DFT results

DFT (PBEsol) gives a (100) slab of Ba2UCuO6 in I4/m (d_slab = 11.4 Å) a surface energy of 0.95 J/m².